Simulation summary

[PBEsol] murdochite-type Ni6MnO8 (remark: not the ground state; doubtful: it includes the strain energy of another functional's geometry): formation energy = -0.85 eV per atom
[PET-OMAD-S (machine-learned potential)] ordered Si3.5Ge0.5C3 (space group Cm, no. 8), 8 GPa: volume = 11.3 Å³ per atom
[r²SCAN+D4] CsCaH3 (space group Pm-3m), +2% biaxial strain in the (111) plane: lowest optical phonon at the zone centre (negative if imaginary) = 109.2 cm⁻¹, mean electronic relative permittivity = 3.192, long-wavelength refractive index (mean over directions) = 1.787, birefringence (extraordinary less ordinary index) = 0.000
[PBE] VTaO4 (space group Cmmm, no. 65), +1% (100) biaxial strain, out-of-plane dimension fixed: calculated band gap = 0.00 eV